Simulation summary

formula & space group & system & functional & mean electron effective mass [electron masses] \\
\hline
CdZnTe2 & R3m & +2% biaxial strain in the (0001) plane, other dimensions held & PBE+rVV10L & 0.05 \\